Q: What does DFT (PBEsol) give for a 2D sheet of nickel phosphorus trisulfide (remark: not the ground state; doubtful)?
A: The average nearest-neighbor distance at the 6-coordinate Ni site is 2.386 Å.

Q: What does rVV10 give for monoclinic NiPS₄ [C2/m]?
A: The average nearest-neighbor distance at the 6-coordinate Ni site is 2.391 Å.

Q: What does rVV10 give for monoclinic H₂NiO₂ [C2/m]?
A: The average nearest-neighbor distance at the 6-coordinate Ni site is 2.095 Å.